First-principles data

1. Sc5Zr4N10 (space group C2/m), (010) surface: r²SCAN adsorption energy of intact H2 (r²SCAN) -0.13 eV
2. orthorhombic CaVO3 (space group Pnma), (010) surface: r²SCAN adsorption energy of intact H2 (r²SCAN) -0.10 eV
3. (001) monoclinic ScMoO2 surface (space group P2/c, No. 13): r²SCAN adsorption energy of intact H2 (r²SCAN) -0.11 eV
4. (001) tetragonal Hf5N4 surface (space group I4/m, No. 87): r²SCAN adsorption energy of intact H2 (r²SCAN) -0.19 eV
5. (110) tetragonal MnTa2O6 surface (space group P42/mnm, No. 136): r²SCAN adsorption energy of intact H2 (r²SCAN) -0.23 eV
6. (001) orthorhombic BiScS3 surface (space group Pnma, No. 62): r²SCAN adsorption energy of intact H2 (r²SCAN) -0.06 eV
7. (10-12) hexagonal TbCuGe surface (space group P63mc, No. 186): r²SCAN adsorption energy of intact H2 (r²SCAN) -0.19 eV
8. (101) Ruddlesden-Popper Sr3Fe2O6 surface: r²SCAN adsorption energy of intact H2 (r²SCAN) -0.13 eV